First-principles data

At the a learned potential, at 300 K with vibrations, on a structure that the potential relaxed and DFT didn't level, cubic Y3MgRh4 in Im-3m, cubic shows a finite-temperature volume V at room temperature (MLIP, vibrations included) of 18.52 Å³ per atom.

At the r²SCAN+rVV10 level, InPS4 in Pc shows a max. k_t² of 2.7 %, a largest d33 over all crystal orientations of 8.5 pC/N, a largest e33 over all crystal orientations of 0.38 C m⁻², a highest e31,f of a substrate-clamped film of 0.30 C m⁻², a maximum longitudinal piezoelectric voltage coefficient of 114.0 mV m/N and a maximum energy harvesting figure of merit e31,f²/ε of 1.0 GPa.

At the r²SCAN+rVV10 level, rhombohedral Pb2ThSi2O8 in R-3m, rhombohedral (remark: without LO-TO splitting) shows a top zone-centre optical mode of 956 cm-1.

According to r2SCAN, tetragonal Ca2RhH6 in P4/mmm, tetragonal has an enthalpy of formation of -0.65 eV per atom.

At the r2SCAN level, tetragonal LiLuO2 in P-42_1m, tetragonal shows a net spin moment of 0.00 μB/atom.

At the PBEsol level, tetragonal KSrHg2 in P4/mmm, tetragonal shows a logarithmic average phonon frequency ω_log of 4.2 meV, a clean-limit London penetration depth of 61 nm, a superconducting coherence length in the clean limit of 213 nm, a Fermi-surface variation of the superconducting energy gap Δ of 50 % and a product λ⟨ω²⟩ of EPC constant and mean square phonon frequency of 31 meV².

According to HSE06, tetragonal CsAuI3 perovskite has a calculated electronic band gap of 0.77 eV. When CsAuI3 (I4/mmm) is measured, the band gap is 1.31 eV.

At the r2SCAN level, tetragonal NaCuTe in P4/nmm, tetragonal shows a net spin moment of 0.00 μB/atom.

At the r²SCAN+rVV10 with independent particles and HSE06's gap level, tetragonal Rb3PdC2F in P4/mmm, tetragonal shows an independent-particle electronic dielectric constant of 4.48, a spread in the absorption edge across light polarizations of 0.82 eV and a theoretical maximum solar cell efficiency for a film 500 nm thick of 17.1 %.

According to r²SCAN with spin-orbit coupling, rhombohedral GaAlSe2 in R3m, rhombohedral has a r²SCAN spin-splitting energy ΔE at the VBM of 0.000 meV, a r2SCAN Rashba coefficient αR at the valence band maximum of 0.01 eV Å, a CB-edge spin splitting Δc from r2SCAN of 0.000 meV, a Rashba parameter at the conduction band minimum (r2SCAN) of 0.06 eV Å and a r²SCAN single-axis weight of the spin polarisation at the bottom of the conduction band of 88 %.

According to r²SCAN+D4, monoclinic Hf(CN2)2 in P2/m, monoclinic has an enthalpy of formation of -0.54 eV per atom.

According to r²SCAN, of the electrons alone, at long wavelengths, cubic CsTaO3 has an index of refraction of 2.390 and a Δn of 0.000.